| Compound | System | Functional | Ground-state q_Bader(Ca) [e] |
|---|---|---|---|
| rhombohedral perovskite AlLaO₃ | Ca–Si defect pair (Ca_{La}–Si_{Al}), charge 0, atom: Ca with 12 O at 2.49 to 2.88 Å, part of the defect | r2SCAN meta-GGA | 1.62 |